Compound; Symmetry; Case; Functional; Remark; Result; lab value
Ga2AlPAs2; P3m1; -; DFT (r2SCAN); -; "calculated widest gap near the Fermi level 1.458 eV; calculated gap between filled and empty levels 1.458 eV"; -
C40 TaSi2; P6222; (0001) surface, 13.2 Å film; r2SCAN+SOC; -; density of states within about 0.2 eV of the Fermi level 0.605 states/eV per atom; -
ordered PbZr0.5Ti0.5O3; Pmm2; -; DFT-PBE; doubtful; mean electron mass 1.15 m_e; -
ordered Hf0.5Ti0.5; Cm; neutral Hf monovacancy (site 3 of 3), supercell of 36 atoms, under hafnium-rich conditions; DFT (r2SCAN); doubtful: it includes the strain energy of another functional's geometry; defect formation energy 2.21 eV; -
CoNiGeSi; P21/m; -; DFT (r2SCAN); -; density of states within about 0.2 eV of the Fermi level 0.336 states/eV per atom; -
romarchite (tin monoxide); -; atomically thin sheet, N = 2 layers; vdW-DF-cx; -; electron affinity 3.61 eV; SnO (P4/nmm): electron affinity = 3.8 eV (printed film about 4 nm thick, UPS)
stishovite (silica); -; (110)-oriented surface, d_slab = 6.0 Å; BKS (force field); -; surface energy 2.71 J/m2; SiO2 (amorphous): mean surface energy = 0.27 J/m² (surface enthalpy)
SrZn2N2; P2/m; (110) surface, 7.6 Å film; PET-OMat-S (machine-learned potential); -; surface energy 0.22 J/m2; -